{"formula": "Si vacancy with added 3 H near the interface of SiO2 on the polar faces of 4H-SiC", "case": "3.2 Å into the 4H-SiC from interface 1, the Si face, (0001), of 4H-SiC against SiO2", "xc": "HSE", "remark": "one site in one model", "total spin magnetic moment (q = -1) [μ_B]": 0.00}
{"formula": "adatom of O on free-standing monolayer WS2 (2H) under 2% biaxial compression", "xc": "HSE", "remark": "such sites, shapes and spins missed their lab check", "net spin magnetic moment (q = 0) [μ_B]": 0.0, "separation between the O atom and its closest neighbour, S, for q = 0 [Å]": 1.47, "perpendicular height of the O atom above the sheet's outermost atomic plane for q = 0 [Å]": 1.37, "O Bader charge, charge state 0 [e]": -1.26, "net spin magnetic moment (q = -1) [μ_B]": 1, "separation between the O atom and its closest neighbour, S, for q = -1 [Å]": 1.48}
{"formula": "Sn on Hf's site in free-standing monolayer 1T-HfSe2", "xc": "HSE", "remark": "such sites, shapes and spins missed their lab check", "net spin magnetic moment (q = -2) [μ_B]": 0.0, "separation between the Sn atom and its closest neighbour, Se, for q = -2 [Å]": 2.84, "Sn Bader charge, charge state -2 [e]": 1.05}
{"formula": "O-vacancy defect near the interface between SiO2 and GaN(1-100)", "case": "2.2 Å into the amorphous SiO2 from interface 2, at a site bonded to 2 Si", "xc": "HSE", "remark": "one site in one model", "total spin magnetic moment (q = +1) [μ_B]": 1, "shortest Si-Si distance across the vacancy in charge state +1 [Å]": 2.76, "largest atomic Hirshfeld spin population, on Si, charge state +1 [μ_B]": 0.36}